Computed values

With PET-OMat-S (machine-learned potential), we obtain for BaCa$_{2}$Br$_{6}$ [P-31m, No. 162] (uniaxially strained by +1.2% along [0001]) a softest optical mode frequency at q = 0 (negative if unstable) of 29.15 cm-1.

Calculations on Zn$_{5}$S$_{4}$Se [I-4, No. 82] with PET-OMAD-S (machine-learned potential) yield a softest optical mode frequency at q = 0 (negative if unstable) of 86.16 cm-1, an average lattice thermal conductivity at 300 K of 21.64 W m⁻¹ K⁻¹, a κ$_{lat}$ ⊥ c at 300 K of 22.00 W m⁻¹ K⁻¹, a κ$_{ph}$ ∥ c at 300 K of 20.92 W m⁻¹ K⁻¹ and a mean phonon thermal conductivity κ$_{ph}$ at 300 K, excluding phonon-isotope scattering of 23.41 W m⁻¹ K⁻¹.